PBE gives tetragonal NbRu (under 6 GPa) a frequency of the lowest Γ-point optical mode (negative values denote imaginary frequencies) of 141.0 cm-1.

PET-OMat-S (machine-learned potential) predicts that Sc5In2N7 in I4/mmm (+1.5% [001] uniaxial strain, lateral dimensions fixed) has an energy relative to the unstrained structure of 2.295 meV/atom and a uniaxial stress σ (positive in tension) of 4.013 GPa.

SevenNet-l3i5 (machine-learned potential) gives Al3Ta3N8 in P-6 a formation energy of -1.08 eV/atom.

PBEsol gives ditantalum nitride in P-3m1 (uniaxial [0001] strain of -2.4%) a mean transverse strain ε_trans of 0.926 %.